{"formula": "Li2Sn3O7", "sg": "P-1", "xc": "G0W0 with spin-orbit coupling", "calculated band gap [eV]": 4.67}
{"formula": "AgHg2BSe4", "sg": "I-4", "xc": "r2SCANh", "calculated band gap [eV]": 0.62}